First-principles data

Experiment gives La2O3 (P-3m1) a band gap of 6.0 eV. hexagonal lanthanum(III) oxide was studied in PBEsol, where its calculated band gap Eg equals 3.78 eV.
ordered Cs0.5Rb0.5PbCl3 [No. 31] was studied in rMS-RPBEl (remark: doubtful: it relaxed to a cell whose proportions differ from the given one's by over 8%), where its calculated band gap Eg equals 3.75 eV.
Al2Co2Si [No. 164] (-2% uniaxial strain along [0001]) was studied in LDA, where its calculated band gap Eg equals 0.00 eV.
Within HSE06+D3(BJ), MoW2S5Te [No. 156] is found to have a calculated band gap Eg of 0.64 eV.
Within HSE03, GaSc2Mg [No. 225] is found to have a calculated band gap Eg of 0.00 eV.
GaPt2Mn [No. 225] was studied in rSCAN, where its calculated band gap Eg equals 0.00 eV.
LaRbSe2 [No. 164] was studied in evGW@r²SCAN, where its calculated band gap Eg equals 4.14 eV.
CoMnBaP2 [No. 119] was studied in PBEsol, where its calculated band gap Eg equals 0.00 eV.
Within LDA, Al2ScN3 [No. 119] (+2% uniaxial strain along [001], other dimensions held) is found to have a calculated band gap Eg of 2.31 eV.
Within r²SCAN0, ordered Sc0.4In0.2Al0.4N [No. 166] is found to have a calculated band gap Eg of 2.97 eV.
Within HSE06, YAlO3 [Pnma] (at 3 GPa) is found to have a calculated band gap Eg of 7.40 eV.
Within HISS, Zr3MnO [Pm-3m] is found to have a calculated band gap Eg of 0.00 eV.
CaCu2Sn2 [C2/m] was studied in LDA, where its calculated band gap Eg equals 0.00 eV.
In experiments on GaAs0.5Sb0.5 (alloy, F-43m), the band gap is 0.81 eV. Ga2AsSb [P3m1] was studied in HSE06, where its calculated band gap Eg equals 0.00 eV.
Experiment gives BeS (F-43m) a band gap of 5.5 eV. Within HSE06, zinc-blende beryllium monosulfide [No. 216] is found to have a calculated band gap Eg of 4.10 eV.
InPt2Te3 [P-3m1] was studied in PBEsol, where its calculated band gap Eg equals 0.00 eV.
Within LAK, potassium peroxodicarbonate [No. 167] is found to have a calculated band gap Eg of 0.00 eV.
Within DD-r²SCANH, Cd5MgTe6 [No. 156] is found to have a calculated band gap Eg of 2.12 eV.
Within r²SCAN-L, MoNb [No. 221] is found to have a calculated band gap Eg of 0.00 eV.
PtHf2S2Se4 [No. 156] was studied in HSE06, where its calculated band gap Eg equals 0.87 eV.
Within HSE06, ordered BaTe0.25Se0.75 [No. 166] is found to have a calculated band gap Eg of 2.47 eV.
Mg2NF [No. 141] was studied in M05, where its calculated band gap Eg equals 4.69 eV.
Within HSE06, Ga3PAs2 [No. 44] is found to have a calculated band gap Eg of 1.82 eV.
CaBi2O4 [R-3m] (on the lattice of SrBi2O4) was studied in vdW-DF3-opt2, where its calculated band gap Eg equals 2.44 eV.
Sc6PtAuIn4 [I4/mmm] was studied in PBEsol, where its calculated band gap Eg equals 0.00 eV.
Within HSE06, SnCu2O3 [No. 44] is found to have a calculated band gap Eg of 0.00 eV.
W2MoTa6Ti3 [No. 71] was studied in SOGGA, where its calculated band gap Eg equals 0.00 eV.
PbSi2 [No. 10] was studied in WC, where its calculated band gap Eg equals 0.00 eV.
AgLuMg2 [No. 216] (on the lattice of Mg2LaAg) was studied in HSE06, where its calculated band gap Eg equals 0.00 eV.
Within vdW-DF-C09, VLuBa2O6 [No. 225] is found to have a calculated band gap Eg of 1.48 eV.
InSc2N3 [No. 139] was studied in revPBE0, where its calculated band gap Eg equals 2.38 eV.
ordered Hf0.5Ti0.5SeTe [No. 156] was studied in OFR2, where its calculated band gap Eg equals 0.00 eV.